First-principles data

We ran r²SCAN on the (101) facet of tetragonal LaIrSi3 (No. 107) and found that its specific surface energy is 1.44 J m-2. When the (111) surface of Ta2WB2 (P4/mbm) is calculated with r²SCAN, the specific surface energy is 3.71 J m-2. We ran r²SCAN on the (001) facet of tetragonal Mo5Ru3Al2 (No. 123) and found that its specific surface energy is 2.47 J m-2. We ran r²SCAN on the (10-12) surface of Lu5Zr2TiN8 (P-3m1) and found that its specific surface energy is 1.84 J m-2. We ran r2SCAN+rVV10 on the (21-31) surface of Tb4Mn3GeO14 (R-3m) (remark: may be polar) and found that its specific surface energy is 1.73 J m-2. We ran PBEsol on the (100) surface of U2Mo2C3 (C2/m) and found that its specific surface energy is 2.40 J m-2. We ran r²SCAN on the (10-13) facet of hexagonal NaGeN (No. 186) (remark: may be polar) and found that its specific surface energy is 0.89 J m-2. We ran r²SCAN on the (101) facet of tetragonal Ca2BAsN4 (No. 82) (remark: may be polar) and found that its specific surface energy is 0.99 J m-2. We ran r²SCAN on the (01-12) facet of rhombohedral Cu6SnO3 (No. 148) (remark: perhaps lowered by a distortion) and found that its specific surface energy is 1.14 J m-2. We ran r2SCAN+rVV10 on the (010) facet of orthorhombic SiTeS (No. 24) and found that its specific surface energy is 0.64 J m-2. We ran r²SCAN on the (111) facet of tetragonal PtHg (No. 123) and found that its specific surface energy is 0.90 J m-2. When the (110) facet of orthorhombic CaYHf2N4 (No. 74) is calculated with r²SCAN, the specific surface energy is 1.27 J m-2. When the (310) facet of tetragonal Sc5SiSe4 (No. 87) is calculated with r²SCAN, the specific surface energy is 0.63 J m-2. When the (0001) facet of hexagonal Cr3CoBe3B2 (No. 189) is calculated with PBEsol, the specific surface energy is 3.27 J m-2. When the (001) facet of orthorhombic chromium niobate (CrNbO4) (No. 60) is calculated with r2SCAN+U, the specific surface energy is 1.20 J m-2. We ran r²SCAN on the (011) facet of orthorhombic Ta2MoTcNi2B4 (No. 25) (no spin) and found that its specific surface energy is 3.43 J m-2. We ran r²SCAN on the (011) facet of orthorhombic KBaBiUO7 (No. 74) (remark: may be polar) and found that its specific surface energy is 0.84 J m-2. When the (001) facet of orthorhombic Sc5Ta2B12 (No. 71) is calculated with r²SCAN, the specific surface energy is 0.95 J m-2. We ran r²SCAN on the (11-23) facet of rhombohedral Mg3ZnInAsSe4 (No. 160) and found that its specific surface energy is 0.60 J m-2. We ran r2SCAN+rVV10 on the (141) facet of monoclinic (NO)F·4HF (No. 9) and found that its specific surface energy is 0.20 J m-2. When the (100) facet of triclinic calcium pyrovanadate (Ca2V2O7) (No. 2) is calculated with r²SCAN, the specific surface energy is 0.53 J m-2. When the (130) facet of orthorhombic zinc dibromide (ZnBr2) (No. 72) is calculated with r2SCAN+rVV10, the specific surface energy is 0.11 J m-2. We ran r2SCAN+rVV10 on the (001) facet of tetragonal CaPb4Se5 (No. 139) and found that its specific surface energy is 0.37 J m-2. We ran r²SCAN on the (0001) surface of GeSi9C10 (P3m1) (remark: may be polar) and found that its specific surface energy is 3.67 J m-2. When the (101) facet of orthorhombic tristrontium aluminate (Sr3Al2O6) (No. 18) is calculated with r²SCAN, the specific surface energy is 1.07 J m-2. We ran r2SCAN+rVV10 on the (001) surface of CaSc3Ge4Te4 (P4mm) and found that its specific surface energy is 0.45 J m-2. We ran r²SCAN on the (061) facet of orthorhombic Pr5W10Si10C3 (No. 65) and found that its specific surface energy is 1.94 J m-2. When the (221) facet of triclinic Ag3CdIn4 (No. 1) is calculated with r2SCAN+rVV10, the specific surface energy is 0.75 J m-2. We ran r²SCAN on the (210) facet of cubic LiRu2Si (No. 225) and found that its specific surface energy is 1.90 J m-2. We ran r²SCAN on the (001) surface of Li2SiN4S (I-4) (remark: may be polar) and found that its specific surface energy is 2.00 J m-2. We ran r²SCAN on the (001) surface of LaNb11WO29 (Cm) and found that its specific surface energy is 0.68 J m-2. When the (10-10) facet of AlTi4N3 MAX phase is calculated with r²SCAN, the specific surface energy is 1.92 J m-2.